| crystal | space group | functional | minimum optical mode frequency at Γ from a machine-learning force field (MLFF, imaginary modes negative) [cm^-1] | highest zone-centre mode wavenumber from an ML force field neglecting LO/TO splitting [cm^-1] | phonon ω_min over cell-doubling q (ML potential, < 0 if imaginary) [cm^-1] | imaginary soft-mode frequency from an ML potential (most negative value, 0 if none) [cm^-1] | highest phonon wavenumber calculated with a machine-learning force field [cm^-1] | average phonon frequency from a machine-learning interatomic potential [cm^-1] |
|---|---|---|---|---|---|---|---|---|
| SrTa2O6 | P63/mcm | PET-MAD, harmonic (on a structure that the potential relaxed and DFT didn't) | 31 | 741 | 29 | 0 | 759 | 343 |